Simulation summary

Ba3Fe3TaSi2O14 [P321] by r²SCAN+U => average volume per atom 14.6 A^3/atom